{"compound": "Al(N(CH3)2)2Cp adsorbed on Al/Cu-terminated θ-CuAl2(101)", "method": "detailed balance with unit sticking on r2SCAN+rVV10//rev-vdW-DF2", "remark": "the same calculation in rev-vdW-DF2 missed its lab check on binding energies; the surface itself rearranges", "log10 of the desorption rate constant in s⁻¹ (200 °C)": -6.9, "log10 of the desorption rate constant in s⁻¹ (300 °C)": -2.1, "log10 of the desorption rate constant in s⁻¹ (400 °C)": 1.2}
{"compound": "In-Ga-O in the amorphous phase (In:Ga at. ratio 1:5)", "system": "Ga atom (with a share of the trapped electrons; neighbours O at 1.89, 1.95 and 1.97 Å; nearest metal Ga at 2.52 Å; 1.97 Å from the defect) at an O vacancy holding one H (charge -1; as H on metal; the missing O was bonded to 1 In and 2 Ga; nearest metals Ga at 1.3 Å, Ga at 2.0 Å, In at 2.2 Å, Ga at 3.5 Å and Ga at 3.6 Å)", "method": "HSE06 on r2SCAN geometries", "remark": "such values missed their lab check; a learned potential made the glass; metals trap two of the electrons, and in HSE06 such forms are almost never as stable as charge +1; the sign means little, as η is near 1", "quadrupole coupling C_Q of ⁷¹Ga [MHz]": -30.7, "field-gradient asymmetry η": 0.91}
{"compound": "the reaction HI* → H* + I* on Si-terminated tetragonal WSi2(112) precovered with 14.5 O per nm²", "system": "1.24 nm² cell", "method": "harmonic transition-state theory on RPBE//rev-vdW-DF2", "remark": "the surface itself rearranges; the layer has a lower arrangement that the search missed; the barrier may be too high, as the path starts above the reactants' lowest state; the layer rearranges into a higher form than its reference, and a lower one may exist; may include a further rebuilding of the surface; the reactant is unbound in this method, so this means little", "log10 of the forward rate constant in s⁻¹ (200 °C)": -10.1, "log10 of the forward rate constant in s⁻¹ (300 °C)": -6.1, "log10 of the forward rate constant in s⁻¹ (400 °C)": -3.3}
{"compound": "hydrogen at an interstitial site near the junction of orthorhombic-phase HfO2(100) and amorphous SiO2", "system": "amorphous SiO2 layer, 1.9 Å away from interface 1, bonded to 1 oxygen when the charge is +1 and to 1 silicon when it is -1", "method": "HISS", "remark": "one site in one model; shallow levels aren't counted; its depth differs with its charge", "stable charge with the Fermi level at the VBM of orthorhombic HfO2 [e]": 1, "stable charge with the Fermi level at the CBM of orthorhombic HfO2 [e]": -1}
{"compound": "bare Ti(0001) surface", "system": "ordered monolayer of the amine C12H27N (R-NH2 → RNH2*, R = dodecyl), 3.85 molecules/nm², 2 per cell", "method": "BEEF-vdW on rev-vdW-DF2 geometries", "remark": "not checked against measurements; r2SCAN+rVV10's magnetism here may be an artefact", "work function of the uncoated surface [eV]": 4.53}
{"compound": "(01-12) surface of α-AlF3 at its pentacoordinate site", "system": "reaction Al* + F* + Htfac(g) → Al(tfac)* + HF(g) (tfac = trifluoroacetylacetonate) at a top Al atom (originally bonded to 5 F), 1.92 nm² surface cell", "method": "rev-vdW-DF2//r2SCAN+rVV10", "remark": "not checked against measurements", "reaction energy of the ligand's uptake [eV]": -1.11}
{"compound": "reaction of WO2(OH)-NHWO2OH (a model cluster for the oxidized tungsten nitride surface) with H2O2 in water that breaks the W–N bond without O–O cleavage", "system": "extra explicit waters: 3, etchant: 1 M, path: new group binds to the metal first", "method": "ωB97M-V/SMD//B3LYP-D4", "remark": "this method missed its lab check; includes the metal's uptake of water; the metal may hold too few waters; forms with a further bridge, which can be much lower, were left out", "electronic energy of the reactant complex relative to the separated reactants [kJ/mol]": -125.7, "electronic energy of the first transition state relative to the separated reactants (W-O forms) [kJ/mol]": -117.5, "electronic energy of the intermediate relative to the separated reactants (with the bond whole and a new group other than water on the metal) [kJ/mol]": -125.3, "electronic energy of the second transition state relative to the separated reactants (W-N breaks) [kJ/mol]": -89.9, "electronic energy of the product complex relative to the separated reactants [kJ/mol]": -202.1}
{"compound": "monoclinic hafnium(IV) oxide", "system": "Sc_Hf-Nb_Hf pair, lowest-energy structure taken separately for each charge", "method": "DD-r2SCAN", "remark": "not checked against measurements", "transition level above valence band (+1/0) [eV]": 0.86, "pressure coefficient of the transition level's height above the valence band (+1/0) [meV/GPa]": -3, "pressure coefficient of the transition level's depth below the conduction band (+1/0) [meV/GPa]": 11}